RuC₅₃ in F4̄3m, cubic, (110) facet by DFT-r2SCAN -> work function 4.65 eV
Ni₄GeAs in Pmn2₁, orthorhombic, (120) facet, NSP calculation by DFT-r2SCAN -> work function 4.88 eV
Y₃SiTe₂ in I4/mmm, tetragonal, (001) facet by r²SCAN+rVV10 -> work function 3.26 eV
Zr₃Pd₂N₂ in R3̄m, rhombohedral, (101̄7) facet by DFT-PBEsol -> work function 3.35 eV
LaB2C in Pmma, (210) surface by DFT-r2SCAN -> work function 2.77 eV
Ti₃Bi in I4/mmm, tetragonal, (112) facet by DFT-PBEsol -> work function 4.01 eV
Sc₆Ta₂C₇ in P4₃32, cubic, (100) facet by DFT-r2SCAN -> work function 3.86 eV
VW in Pm3̄m, cubic, (110) facet by DFT-PBEsol -> work function 4.88 eV